HSE06 hybrid DFT gives HgZn3Te2S2 (space group Cm) an average distance between S and its 4 nearest neighbours of 2.461 Å and an average distance between Te and its 4 nearest neighbours of 2.674 Å.